First-principles data

a 2-atom W cluster on Si(100)-(2×1), with one NH2 and one H on each dimer, and every NH2 on the same side of the row (lowest form found, including any reaction with the surface) was studied in r2SCAN+rVV10 (remark: this method missed its lab check; an atom lies within the surface; may include a change of the surface itself; includes the cost of raising sunken adatoms to the surface; it reacts with the surface, and a lower structure may well be missing), where its cluster binding energy per atom vs. separated adatoms on the surface (positive = bound) equals 0.84 eV.

Ag_6/θ-TaN(0001) with 1 ML NH occupying the next N sites (most stable configuration found, no reaction with the surface) was studied in PBEsol (remark: the same calculation in r2SCAN+rVV10 missed its lab check; a larger cell may hold a lower, longer shape; an idealized termination), where its cluster binding energy per atom vs. separated adatoms on the surface (positive = bound) equals 1.28 eV, its ΔE for detaching one adatom to infinite separation on the surface equals 1.62 eV, its energy per metal atom referenced to the bulk phase of the metal equals 1.30 eV, its E_bind per atom, free-atom reference (positive = stable) equals 1.78 eV, its E_4 + E_2 − E_N (adsorbed clusters, N the total number of atoms) equals 1.68 eV and its E_3 + E_3 − E_N (adsorbed clusters, N the total number of atoms) equals 1.61 eV.

Ti_5 cluster on low-cristobalite SiO₂(101) with 4.9 single silanol groups per square nanometre (most stable configuration found, no reaction with the surface) was studied in r2SCAN+rVV10 (remark: this method missed its lab check; may include a change of the surface itself; rests on an intact structure that is metastable against reacting with the surface), where its cluster binding energy per atom vs. separated adatoms on the surface (positive = bound) equals 1.87 eV, its ΔE for detaching one adatom to infinite separation on the surface equals 2.80 eV, its energy per metal atom referenced to the bulk phase of the metal equals 2.06 eV, its E_bind per atom, free-atom reference (positive = stable) equals 2.82 eV and its E_3 + E_2 − E_N (adsorbed clusters, N the total number of atoms) equals 2.65 eV.

a 6-atom Cu cluster on hydroxylated α-Al2O3(0001), with 15.3 bridging OH per nm² (lowest form found, unreacted with the surface) was studied in HSE06+D3(BJ)//r2SCAN+rVV10 (remark: the same calculation in r2SCAN+rVV10 missed its lab check), where its cluster binding energy per atom vs. separated adatoms on the surface (positive = bound) equals 1.31 eV, its E_bind per atom, free-atom reference (positive = stable) equals 2.12 eV and its E_4 + E_2 − E_N (adsorbed clusters, N the total number of atoms) equals 1.82 eV.